V_O defect in amorphous In-Ga-Zn oxide, In/Ga/Zn = 3/1/1, 30 electron-trapping sites sampled, Fermi level at the CBM by HSE (remark: a learned potential made the glass; not checked against measurements) -> share of sites most stable in charge state +2 83 %, share of sites most stable in charge state 0 17 %